First-principles data

MoN (space group No. 194), (10-10) in-plane biaxial strain of +2.4%, no out-of-plane cell relaxation / HSE06 / electronic density of states near the Fermi level (within about 0.2 eV): 0.295 states/eV per atom / energy relative to the unstrained structure: 32.92 meV atom⁻¹ / average in-plane stress (tensile positive): 21.20 GPa
Y3CuZn3Si2 (space group No. 189) / PBEsol / electronic density of states near the Fermi level (within about 0.2 eV): 0.287 states/eV per atom / GH: 63.37 GPa / modulus of elasticity (Hill average): 155.6 GPa / second-order elastic constant C11: 154.3 GPa / second-order elastic constant C12: 48.50 GPa / second-order elastic constant C13: 71.76 GPa
Mg2Sc2Pd (space group No. 139) / OFR2 / electronic density of states near the Fermi level (within about 0.2 eV): 0.614 states/eV per atom
AgCuO2 (space group No. 12) / rSCAN / electronic density of states near the Fermi level (within about 0.2 eV): 0.291 states/eV per atom / mean Fermi speed: 2.058 10⁵ m/s
BaPdInSn2 (space group No. 107) / PBEsol / electronic density of states near the Fermi level (within about 0.2 eV): 0.371 states/eV per atom / GH: 26.52 GPa / modulus of elasticity (Hill average): 69.58 GPa / second-order elastic constant C11: 99.90 GPa / second-order elastic constant C12: 34.30 GPa / second-order elastic constant C13: 48.12 GPa
PtAlPb (space group F-43m) / PBEsol+SOC / electronic density of states near the Fermi level (within about 0.2 eV): 0.315 states/eV per atom / mean Fermi speed: 9.168 10⁵ m/s
Zr2Si (space group P63/mmc) / r2SCAN / electronic density of states near the Fermi level (within about 0.2 eV): 0.316 states/eV per atom / ħω_p (directional average): 2.125 eV / intraband plasma frequency ωp (E ∥ c): 2.879 eV / directionally averaged resistivity–mean free path product: 43.84 10⁻¹⁶ Ω m²
NiCu2Pt (space group No. 123) / r2SCAN / electronic density of states near the Fermi level (within about 0.2 eV): 1.077 states/eV per atom / mean Fermi speed: 3.062 10⁵ m/s / ħω_p (directional average): 6.122 eV / free-carrier plasma energy in the ab plane: 6.485 eV / intraband plasma frequency ωp (E ∥ c): 5.322 eV / directionally averaged resistivity–mean free path product: 7.089 10⁻¹⁶ Ω m²
TiMnTe4 (space group No. 164), under 2 GPa pressure / PBEsol+SOC / electronic density of states near the Fermi level (within about 0.2 eV): 0.624 states/eV per atom / largest atomic spin magnetic moment: 2.911 μB / maximum absolute m_orb over all atomic sites: 0.076 μB
KAg2SbSe4 (space group No. 121), under biaxial strain of -1% in the (100) plane / LDA / electronic density of states near the Fermi level (within about 0.2 eV): 0.027 states/eV per atom
ZrIrCuZn (space group No. 119) / BEEF-vdW / electronic density of states near the Fermi level (within about 0.2 eV): 0.584 states/eV per atom / mean Fermi speed: 3.067 10⁵ m/s
TaPt2SSe5 (space group P3m1), +0.8% biaxial strain in the (0001) plane / TM / electronic density of states near the Fermi level (within about 0.2 eV): 0.271 states/eV per atom
BaAgCu (space group No. 187) / BLYP / electronic density of states near the Fermi level (within about 0.2 eV): 0.432 states/eV per atom / mean Fermi speed: 5.478 10⁵ m/s
CdCuSb2 (space group No. 38) / HISS+SOC / electronic density of states near the Fermi level (within about 0.2 eV): 0.261 states/eV per atom / mean Fermi speed: 11.94 10⁵ m/s
NbPt2 (space group No. 139) / GAM / electronic density of states near the Fermi level (within about 0.2 eV): 0.601 states/eV per atom / mean Fermi speed: 3.874 10⁵ m/s / ħω_p (directional average): 4.265 eV / free-carrier plasma energy in the ab plane: 4.291 eV / intraband plasma frequency ωp (E ∥ c): 4.213 eV / directionally averaged resistivity–mean free path product: 13.07 10⁻¹⁶ Ω m²
SrCa2Si (space group No. 123), lattice fixed to that of SrCa2Ga / r2SCAN / electronic density of states near the Fermi level (within about 0.2 eV): 0.829 states/eV per atom / mean Fermi speed: 3.944 10⁵ m/s / ħω_p (directional average): 3.725 eV / free-carrier plasma energy in the ab plane: 3.697 eV / intraband plasma frequency ωp (E ∥ c): 3.780 eV / directionally averaged resistivity–mean free path product: 18.90 10⁻¹⁶ Ω m²
GeSb2Se2Te2 (space group No. 166), under biaxial strain of -2% in the (10-10) plane / PBEsol / electronic density of states near the Fermi level (within about 0.2 eV): 0.177 states/eV per atom / energy relative to the unstrained structure: 6.316 meV atom⁻¹ / average in-plane stress (tensile positive): -1.696 GPa
Zr2PtAl3 (space group Cmmm) / r2SCAN / electronic density of states near the Fermi level (within about 0.2 eV): 0.551 states/eV per atom
L21 TiCu2Al, under biaxial strain of +1% in the (110) plane / r2SCAN / electronic density of states near the Fermi level (within about 0.2 eV): 0.404 states/eV per atom / mean Fermi speed: 5.258 10⁵ m/s / energy relative to the unstrained structure: 2.381 meV atom⁻¹ / average in-plane stress (tensile positive): 2.822 GPa
Ca4Pd (space group No. 221) / HSE06 / electronic density of states near the Fermi level (within about 0.2 eV): 0.585 states/eV per atom
In2S (space group P-3m1) / PBEsol / electronic density of states near the Fermi level (within about 0.2 eV): 0.309 states/eV per atom / mean Fermi speed: 9.026 10⁵ m/s
Zn4Al (space group No. 65) / r²SCAN+D4+SOC / electronic density of states near the Fermi level (within about 0.2 eV): 0.244 states/eV per atom
TiNi2B2 (space group No. 139) / r²SCAN+rVV10 / electronic density of states near the Fermi level (within about 0.2 eV): 0.540 states/eV per atom
Ti2W2C3 (space group C2/m) / optB86b-vdW / electronic density of states near the Fermi level (within about 0.2 eV): 0.352 states/eV per atom
ordered Ta0.75Nb0.25W0.5Mo0.5 (space group No. 25) / PBEsol / electronic density of states near the Fermi level (within about 0.2 eV): 0.650 states/eV per atom / GH: 85.12 GPa / modulus of elasticity (Hill average): 229.5 GPa / Poisson's ratio (Voigt–Reuss–Hill average): 0.348 / longitudinal sound velocity vl (polycrystalline): 4.910 km s⁻¹ / isotropic aggregate VS: 2.371 km s⁻¹
ScTiRuFe (space group F-43m) / PBEsol / electronic density of states near the Fermi level (within about 0.2 eV): 0.869 states/eV per atom / mean Fermi speed: 3.706 10⁵ m/s / electron spin polarization in an energy window around EF: -18.55 % / GH: 74.56 GPa / modulus of elasticity (Hill average): 196.0 GPa / second-order elastic constant C11: 318.0 GPa
CaAlSi (space group No. 74) / rVV10 / electronic density of states near the Fermi level (within about 0.2 eV): 0.377 states/eV per atom
L12 TiPd3 (space group Pm-3m) / r2SCAN (remark: doubtful: the average over energy may be far from the value at the Fermi level itself, and can even change the other way) / electronic density of states near the Fermi level (within about 0.2 eV): 0.511 states/eV per atom
YScZnIn (space group No. 216) / HSE06 / electronic density of states near the Fermi level (within about 0.2 eV): 0.521 states/eV per atom / mean Fermi speed: 4.465 10⁵ m/s
Sr2PtCu (space group No. 160) / optB88-vdW / electronic density of states near the Fermi level (within about 0.2 eV): 0.628 states/eV per atom / mean Fermi speed: 4.635 10⁵ m/s
In4NAs2Bi (space group R3m), on the lattice of In4NAs2Sb / LDA / electronic density of states near the Fermi level (within about 0.2 eV): 0.151 states/eV per atom
TiNbSiGe (space group Pmm2) / PBEsol / electronic density of states near the Fermi level (within about 0.2 eV): 0.598 states/eV per atom / mean Fermi speed: 4.599 10⁵ m/s / ħω_p (directional average): 5.498 eV / directionally averaged resistivity–mean free path product: 10.06 10⁻¹⁶ Ω m²